Simulation summary

- Ti4Nb3Pt2, film, in (10-10) orientation,, thickness t ≈ 8 Å (ordered-cell indices): GGA-PBEsol work function Φ 3.95 eV
- RuCo2Ni2(1 0 0) slab (C2/m), slab thickness = 7.2 Å: HSE calculated band gap Eg 0.00 eV
- Nb2VW (P4/mmm), neutral Nb vacancy, 32-site supercell, all Δμ = 0 relative to the elemental phases: HSE (remark: not the ground state; doubtful: it includes the strain energy of another functional's geometry) formation energy E_f 4.05 eV
- AgHg2AlS4 (Ama2): HSE CBM effective mass 0.17 mₑ
- Hf2InB2 (Cmmm): PET-MAD-S 1.6 (machine-learned potential) (remark: doubtful: it relaxed to a cell whose proportions differ from the given one's by over 8%) mean atomic volume 15.2 A^3/atom
- NiAu4(1 1 0) slab (I4/m), slab thickness = 8.9 Å: GGA-PBEsol near-Fermi-level density of states (DOS, window half-width ≈ 0.2 eV) 0.578 states/eV per atom
- Mo3Se3I (R-3), neutral Mo self-interstitial, cell size N_atoms = 28: HSEsol (remark: doubtful: the average over energy may be far from the value at the Fermi level itself, and can even change the other way) near-Fermi-level density of states (DOS, window half-width ≈ 0.4 eV) 0.157 states/eV per atom
- Ta2PtAl3 (P63/mmc): GGA-PBEsol near-Fermi-level density of states (DOS, window half-width ≈ 0.4 eV) 0.381 states/eV per atom, shear modulus (VRH average) 114.9 GPa, polycrystalline Young's modulus (Hill) 287.0 GPa, elastic stiffness c11 333.9 GPa, elastic stiffness c12 96.94 GPa, elastic stiffness c13 122.2 GPa